Simulation summary

Be₂HfZrTe₂ (Amm2) by r2SCAN+rVV10 => E_exfol 26.1 meV/Å²